PBEsol on HSE06 geometries predicts that a pair made of a N-on-B antisite and a B-on-N antisite (N_{B}–B_{N}) in h-boron nitride (at the measured lattice, charge +1, spin 1/2, about Cs symmetry, nucleus: B with 3 N at 1.44 to 1.54 Å, 1.54 Å from the atom with the most spin) has a ¹¹B Fermi contact term A_iso of -8.03 MHz, a dipolar hyperfine coupling T of ¹¹B (A∥ = a_iso + 2T) of 1.28 MHz, a ¹¹B nuclear quadrupole coupling eQV_zz/h of 2.94 MHz and a Voronoi spin population of the atom of 0.006 electrons.